Simulation summary

rev-vdW-DF2 gives the band of the bend of OH bonded to Si (mixed with the Si-O stretch of OH bonded to Si; motion of the slab's own bonds; the higher in wavenumber of 2 such; one mode per cell) at the reacting site before the step Ga-O-H* + HfCl4 → Ga-O-HfCl3* + HCl (earlier: GaMe3 binds at O-H and loses Me as CH4, then H2O replaces the grafted group's Me with OH, releasing CH4 (twice)) on α-cristobalite SiO2(101) with 4.9 single silanols per nm² (1.6 nm² cell) (remark: not checked against measurements) an infrared intensity (per cell, field normal to the surface) of 290 km/mol.

rev-vdW-DF2 gives the band of the bend of SiH bonded to Ge and two Si (2 modes per cell) at the reacting site after the step GeH4(g) → GeH3* + H* (at two bonded surface atoms (bare Ge and bare Ge)) on otherwise H-covered Si(110) (1.3 nm² cell) (remark: not checked against measurements; the product may have lower forms) an infrared intensity (per cell, field normal to the surface) of 1.4 km/mol.

DFT (PBEsol) predicts that the band of the antisymmetric C-H stretch of CH3 bonded to N (the lower in wavenumber of 2 such; 2 modes per cell) at the reacting site before the step O-H* + O-SiMe2(NMe2)* → (O)2SiMe2* + HNMe2 (earlier: SiMe2(NMe2)2 binds at O-H and loses NMe2 as HNMe2) on hydroxylated α-Al₂O₃(0001) (15.3 bridging OH/nm²) (in-plane cell area of 1.4 nm²) (remark: not checked against measurements) has an infrared intensity (per cell, field normal to the surface) of 170 km/mol.

DFT (PBEsol) gives the band of the O-H stretch of OH bonded to Hf (one mode per cell) at the reacting site before the step O-H* + Ru(EtCp)(dmpd) → O-Ru(EtCp)* + Hdmpd (dmpd = 2,4-dimethylpentadienyl) on hydroxylated m-HfO₂(-111) with 2.3 terminal and 2.3 bridging OH groups per nm² (in-plane cell area of 1.3 nm²) (remark: not checked against measurements) an infrared intensity (per cell, field normal to the surface) of 10 km/mol.